Q: What does G0W0@r²SCAN give for AlInO3 [Pnma] (start: r²SCAN, carriers: electrons)?
A: The minimum eigenvalue of the G0W0 electron effective mass tensor is 0.29 mₑ, the G0W0 electron effective mass along the heaviest direction is 0.32 mₑ, the assured m*_DOS,e (G₀W₀) is 0.30 mₑ, the n-type Fermi surface complexity factor Nv*K* from G0W0 is 1 and the assured G₀W₀ conduction-band complexity factor is 1.